Computed values

HSE06+BSE predicts that LaTiSbO6 [P312] (remark: doubtful) has a binding energy of the lowest direct exciton of 0.979 eV, an energy of the lowest bright exciton of 3.870 eV and a refractive index at 589 nm with excitons of 2.106. HSE06 predicts that Cd3Mg3S2Se4 [P3m1] (-2% uniaxial strain along [11-20]) has a computed smallest direct gap of 2.178 eV, a hole mass (harmonic mean over directions) of 0.523 m_e, an energy relative to the unstrained cell of 1.744 meV/atom and a uniaxial stress, positive in tension of -1.005 GPa. SCAN gives tetragonal Ga2Ir2Mg [P4/mbm] (remark: doubtful: it includes the strain energy of another functional's geometry) an energy of formation of -0.53 eV/atom. SG4 predicts that hexagonal Al2MgB6 [P6/mmm] (remark: without LO-TO splitting) has a top optical phonon of 971 cm-1.